Simulation summary

Q: What does DFT-HSE06 give for the (0 1 0) surface plane of Sb$_4$S$_3$Te$_3$ [Cm] (8.2-Å-thick slab)?
A: The E$_{vac}$ − E$_{VBM}$ is 5.38 eV.

Task: estimate the DFT (LDA) result for the (0 0 1) surface plane of Ti$_2$Ag intermetallic [I4/mmm] (17.9-Å-thick slab).
Answer: surface energy 3.05 J/m^2

Q: What does DFT-PBEsol give for the scandium indium oxide ScInO$_3$ [R32] (remark: doubtful: it includes the strain energy of another functional's geometry)?
A: The E$_{form}$ is -2.59 eV atom⁻¹.

Task: estimate the DFT-r2SCAN result for Mg$_2$AlN$_2$I [I$\bar{4}$m2].
Answer: theoretical largest E$_g$ near the Fermi energy 2.487 eV and theoretical highest occupied to lowest unoccupied eigenvalue gap 2.487 eV

Q: What does DFT-PBE give for a film with its surfaces parallel to the (010) planes of ruthenium telluride RuTe$_2$ (thickness ≈ 13 Å, S substituted for the outermost Te) (remark: doubtful: the gap is so narrow that the bands may be crossed or inverted)?
A: The theoretical bandgap energy is 0.09 eV.

Task: estimate the DFT-PBEsol result for a neutral V$_{\mathrm{Ge}}$ center in hexagonal-diamond Ge [P6$_3$/mmc] (48-atom cell, μ$_i$ = μ$_i$(pure element)).
Answer: formation energy 2.17 eV
When Ge (Fd-3m) is measured, the vacancy formation energy is 192.9 kJ/mol.

Q: What does DFT-PBE give for the (1 1 0) surface plane of chalcopyrite MgSiP$_2$ (16.2-Å-thick slab)?
A: The surface energy is 0.78 J/m^2.

Q: What does r2SCAN+D4 give for the magnesium zinc oxide Mg$_3$ZnO$_4$ [P4/mmm]?
A: The volume is 9.3 Å³/atom.

Task: estimate the DFT-PBE result for a neutral Ga vacancy (4-fold site) in inverse spinel MgGa2O4 [Imma] (28-atom cell).
Answer: total spin magnetic moment of the cell 3 μB and maximum atom-resolved spin moment 0.543 μB

Task: estimate the DFT-PBEsol result for the (1 1 0) surface plane of fcc Ca (5.8-Å-thick slab).
Answer: surface energy 0.59 J/m^2

Task: estimate the PET-OMat-S (machine-learned potential) result for the scandium gold germanide ScAuGe [F$\bar{4}$3m].
Answer: isotropic aggregate V$_P$ 4.226 km s⁻¹, speed of sound (shear waves, polycrystal) 2.063 km s⁻¹ and elastic Debye temperature θ$_D$ 251.1 K

Q: What does PET-OMat-S (machine-learned potential) give for CsRbSn$_4$Cl$_5$Br$_5$ [P1]?
A: The volume is 35.2 Å³/atom.

Task: estimate the DFT-PBEsol result for a neutral Mg vacancy (site 1 of 3) in Mg2ZnO3 [Pmmm] (48-atom cell, from the pure elements).
Answer: formation energy 7.45 eV

Task: estimate the DFT-PBEsol result for Te substituting for Br in a sheet of Ca2CuO2Br2 (1 in 8) (remark: doubtful).
Answer: density of states N(E) averaged over approximately E$_F$ ± 0.4 eV 0.241 states/eV per atom

Task: estimate the DFT-r2SCAN result for a neutral Nb$_{\mathrm{V}}$ center in Nb$_2$V$_2$CN$_3$ [Imm2] (32-atom simulation cell).
Answer: mean outward NN displacement Δr around the defect 0.046 angstrom and largest displacement of a host atom 0.055 angstrom

Q: What does DFT-PBEsol give for Al substituting for Co in CoNi2S4 [Fddd] (1 in 4)?
A: The substitutional energy is -0.21 eV.

Task: estimate the PBE+D4 result for the (110) surface of alpha-CsCl [Pm-3m] (11.2 Å film).
Answer: electron affinity χ 1.03 eV

Q: What does DFT-PBE give for In$_4$As$_3$P [P$\bar{4}$3m]?
A: The volume is 28.8 Å³/atom.

Q: What does RPBE give for the (0 1 0) surface plane of CuIn$_2$ intermetallic [C2/m] (5.2-Å-thick slab)?
A: The E$_{vac}$ − E$_F$ is 4.02 eV.

Q: What does PBE+D3 give for a neutral Li$_{\mathrm{i}}$ center in Ba$_2$OI$_2$ [Ibam] (30-atom cell, μ$_i$ = μ$_i$(pure element)) (remark: doubtful: it includes the strain energy of another functional's geometry)?
A: The formation energy is 1.78 eV.

Task: estimate the DFT-r2SCAN result for Be$_5$Hf intermetallic [P6/mmm].
Answer: density of states N(E) averaged over approximately E$_F$ ± 0.4 eV 0.204 states/eV per atom, shear modulus (VRH average) 130.2 GPa, Young's modulus (Voigt–Reuss–Hill average) 295.1 GPa, c$_{11}$ 278.2 GPa, c$_{12}$ 84.01 GPa and c$_{13}$ 46.08 GPa

Q: What does PBE+D3(BJ) give for a two-dimensional crystal of Zr$_2$Se$_3$S$_3$ [Pm] (2-layer stack) (remark: doubtful: the gap is so narrow that the bands may be inverted)?
A: The hole effective mass (harmonic mean over directions) is 0.241 mₑ.

Q: What does DFT-PBE give for the (1 0 0) surface plane of tungsten molybdenum silicide WMoSi$_4$ [C2/m] (3.9-Å-thick slab)?
A: The density of states N(E) averaged over approximately E$_F$ ± 0.2 eV is 1.133 states/eV per atom.

Q: What does DFT-r2SCAN give for the (1 0 0) surface plane of calcium lanthanum aluminum oxide CaLaAlO$_4$ [I4mm] (5.6-Å-thick slab)?
A: The E$_{vac}$ − E$_{VBM}$ is 4.02 eV.